Simulation summary

Task: estimate the Boltzmann equation in r2SCAN result for TlAgCdTe3 (Cm, no. 8) (remark: without scattering by electrons).
Answer: κL anisotropy (max/min) at 300 K from the r²SCAN phonon BTE 1.15, minimum principal component of κph(300 K) from the BTE at the r²SCAN level 1.64 W/mK and avg. lattice thermal conductivity (LTC) at 300 K with the r2SCAN meta-GGA 1.78 W/mK

Task: estimate the Boltzmann equation in r2SCAN result for Mg2ScCr3Se8 (R-3m, no. 166) (remark: without scattering by spins).
Answer: κL anisotropy (max/min) at 300 K from the r²SCAN phonon BTE 1.07, minimum principal component of κph(300 K) from the BTE at the r²SCAN level 9.12 W/mK and avg. lattice thermal conductivity (LTC) at 300 K with the r2SCAN meta-GGA 9.33 W/mK

Task: estimate the Boltzmann equation in r2SCAN+rVV10 result for CrPSe3 (C2/m, no. 12) (remark: without scattering by spins).
Answer: κL anisotropy (max/min) at 300 K from the r²SCAN phonon BTE 4.55, vdW-corrected r2SCAN phonon thermal conductivity κph in the direction of poorest heat conduction at 300 K 0.84 W/mK and κl,avg (300 K, phonon BTE, r2SCAN) 2.82 W/mK

Q: What does Boltzmann equation in r2SCAN give for SrPd3O6 (Cmmm, no. 65) (remark: without scattering by electrons)?
A: The κL anisotropy (max/min) at 300 K from the r²SCAN phonon BTE is 1.10, the minimum over directions of the r2SCAN lattice thermal conductivity (LTC) at 300 K is 33.5 W/mK and the κl,avg (300 K, phonon BTE, r2SCAN) is 35.38 W/mK.

Task: estimate the Boltzmann equation in r2SCAN result for ScCrO3 (Pnma, no. 62) (remark: without scattering by spins).
Answer: κL anisotropy (max/min) at 300 K from the r²SCAN phonon BTE 1.33, minimum principal component of κph(300 K) from the BTE at the r²SCAN level 5.38 W/mK and κl,avg (300 K, phonon BTE, r2SCAN) 6.20 W/mK

Task: estimate the Boltzmann equation in r2SCAN result for chalcopyrite BeSnAs2.
Answer: κL anisotropy (max/min) at 300 K from the r²SCAN phonon BTE 1.11, minimum principal component of κph(300 K) from the BTE at the r²SCAN level 24.05 W/mK, mode-averaged phonon linewidth normalized by frequency at 300 K with the r2SCAN meta-GGA 0.3 % and κl,avg (300 K, phonon BTE, r2SCAN) 25.81 W/mK

Task: estimate the Boltzmann equation in r2SCAN+rVV10 result for Mg2CdTe3 (Cc, no. 9).
Answer: κL anisotropy (max/min) at 300 K from the r²SCAN phonon BTE 1.21, minimum principal component of κph(300 K) from the BTE at the r²SCAN level 4.12 W/mK, mean relative phonon linewidth at 300 K (BTE, r2SCAN) 1.20 % and isotropically averaged lattice contribution to the thermal conductivity at 300 K (vdW-corrected r2SCAN) 4.47 W/mK

Q: What does Boltzmann equation in r2SCAN+rVV10 give for Y2SnTe (P4/mmm, no. 123) (remark: without scattering by electrons; metallic, and in good metals electrons carry most of the heat; the lattice part leaves out scattering by electrons, so may be too high)?
A: The κL anisotropy (max/min) at 300 K from the r²SCAN phonon BTE is 1.06, the minimum principal component of κph(300 K) from the BTE at the r²SCAN level is 26.78 W/mK and the κl,avg (300 K, phonon BTE, r2SCAN) is 27.36 W/mK.

Task: estimate the Boltzmann equation in r2SCAN result for Ho3CrO6 (R-3, no. 148) (remark: without scattering by spins).
Answer: κL anisotropy (max/min) at 300 K from the r²SCAN phonon BTE 1.24, minimum principal component of κph(300 K) from the BTE at the r²SCAN level 11.12 W/mK, κl,avg (300 K, phonon BTE, r2SCAN) 12.91 W/mK and mean phonon thermal conductivity κph at 300 K and 20 nm grain size calculated with the r2SCAN functional 2.8 W/mK

Q: What does Boltzmann equation in r2SCAN give for PdSi64 (P-43m, no. 215)?
A: The κL anisotropy (max/min) at 300 K from the r²SCAN phonon BTE is 1.00, the minimum principal component of κph(300 K) from the BTE at the r²SCAN level is 7.67 W/mK, the mean relative phonon linewidth at 300 K (BTE, r2SCAN) is 1.84 % and the avg. lattice thermal conductivity (LTC) at 300 K with the r2SCAN meta-GGA is 7.67 W/mK.

Task: estimate the Boltzmann equation in r2SCAN+rVV10 result for stannite Cu2BeSnS4.
Answer: κL anisotropy (max/min) at 300 K from the r²SCAN phonon BTE 1.09, minimum principal component of κph(300 K) from the BTE at the r²SCAN level 7.41 W/mK, r2SCAN+vdW average phonon linewidth-to-frequency ratio at 300 K 2.2 % and κl,avg (300 K, phonon BTE, r2SCAN) 7.83 W/mK

Q: What does Boltzmann equation in r2SCAN+rVV10 give for Ge2Te3 (P-31m, no. 162) (remark: without scattering by electrons)?
A: The κL anisotropy (max/min) at 300 K from the r²SCAN phonon BTE is 2.53, the minimum principal component of κph(300 K) from the BTE at the r²SCAN level is 0.95 W/mK and the r²SCAN+rVV10 κl,avg at T = 300 K and grain size d = 20 nm is 0.855 W/mK.

Task: estimate the Boltzmann equation in r2SCAN result for CrSbO4 (I41md, no. 109) (remark: without scattering by spins).
Answer: κL anisotropy (max/min) at 300 K from the r²SCAN phonon BTE 1.27, minimum principal component of κph(300 K) from the BTE at the r²SCAN level 35.36 W/mK and avg. lattice thermal conductivity (LTC) at 300 K with the r2SCAN meta-GGA 38.58 W/mK

Task: estimate the Boltzmann equation in r2SCAN result for Mg5ZnO6 (C2/m, no. 12).
Answer: κL anisotropy (max/min) at 300 K from the r²SCAN phonon BTE 1.11, minimum principal component of κph(300 K) from the BTE at the r²SCAN level 17.41 W/mK, mean relative phonon linewidth at 300 K (BTE, r2SCAN) 1.24 % and avg. lattice thermal conductivity (LTC) at 300 K with the r2SCAN meta-GGA 18.2 W/mK

Q: What does Boltzmann equation in r2SCAN give for Y2CuGe4O12 (P-1) (remark: without scattering by spins)?
A: The κL anisotropy (max/min) at 300 K from the r²SCAN phonon BTE is 1.45, the minimum principal component of κph(300 K) from the BTE at the r²SCAN level is 3.26 W/mK and the κl,avg (300 K, phonon BTE, r2SCAN) is 4.07 W/mK.

Task: estimate the Boltzmann equation in r2SCAN result for CuHg2InSe4 (Cm) (remark: without scattering by electrons).
Answer: κL anisotropy (max/min) at 300 K from the r²SCAN phonon BTE 1.31, minimum principal component of κph(300 K) from the BTE at the r²SCAN level 0.62 W/mK and κl,avg (300 K, phonon BTE, r2SCAN) 0.70 W/mK